[r2SCAN+rVV10] Ag2TeBr6 [C2/m]: net moment = 0.00 μB per atom
[full matrix elements in PBEsol, on HSE06's bands] MgZn5O6 [Cm], carriers: electrons: electron mobility from full matrix elements = 310 cm²/(V s)
[r2SCAN] MgGaAlSe4 [I-4]: electronic permittivity = 5.47
[r2SCAN+rVV10] Ag1 Li1 Te1 [#62]: net moment = 0.00 μB per atom
[the static χ⁽²⁾, static, by perturbation theory] Cs2BeTiO4 [Pnma]: largest static d for like polarisations = 0.00 pm/V, powder-averaged static d = 0.00 pm/V
[r2SCAN] Mn1 Te2 Tl1 [#119]: largest atomic moment = 4.15 μB, magnetisation = 0.36 T, size of the spin polarisation at Fermi level = 99 %, lead of parallel spins over the best other order = 28 meV per magnetic atom
[r2SCAN] Ruddlesden–Popper Cs2PbI2Cl2: electronic permittivity by r2SCAN = 3.49
[r2SCAN+rVV10] Cl1 F1 Rb1 [#139]: volume = 23.9 Å³ per atom
[r2SCAN+rVV10] O1 Rb1 Tl1 [#12]: density = 6.83 g/cm³, energy above competing phases = -104 meV/atom, cohesive energy = 3.12 eV/atom
[HSE06] Bi1 Cl3 F1 Rb1 [#51]: calculated band gap = 4.17 eV
[optB86b-vdW] Br4 Ir1 O2 Os1 [#12] (remark: the magnetic order is undecided): net moment = 0.01 μB per atom
[phonons alone in r2SCAN, at 300 K] KHg2-type SrAl2: mean free path of electrons at 300 K in r2SCAN = 21.3 nm
[r2SCAN] N2 Na1 V1 [#129]: net moment = 0.00 μB per atom
[PBE] Ac2 I1 Ni2 [#166]: net moment = 0.00 μB per atom
[r2SCAN] Bi1 Nb2 [#129]: density = 9.51 g/cm³, cohesive energy = 5.08 eV/atom, states at Fermi level = 0.673 per eV per atom
[r2SCAN] Hf1 Ni1 Ti1 [#69] (remark: the magnetic order is undecided): net moment = 0.10 μB per atom